DFT results

Formula & Symmetry & Method & Room-temperature resistivity [μΩ-cm] \\
\hline
Ho-Pd-Ga compound Ho4PdGa12 & Im-3m & r²SCAN & 26 \\
zirconium copper oxide Zr3CuO & Cmcm & r²SCAN & 92 \\
GdNiGe2 & Cmcm & GGA-PBEsol & 28 \\
terbium nickel germanide TbNiGe2 & Cmcm & r²SCAN & 25 \\
TbCoSi2 & Cmcm & r²SCAN & 25 \\
Mg-In compound Mg5In2 & Ibam & r²SCAN & 15 \\
La8As4PS3 & R-3m & r²SCAN & 21 \\
Sc-Zn-Al compound Sc2Zn5Al & Amm2 & r²SCAN & 22 \\
Ir-Cu compound Ir3Cu & R-3m & r²SCAN & 7 \\
Co-Al compound Co2Al9 & P21/c & r²SCAN & 28 \\
Co-Ni compound Co5Ni & Amm2 & GGA-PBEsol & 3 \\
zirconium arsenide ZrAs2 & Pnma & r²SCAN & 53 \\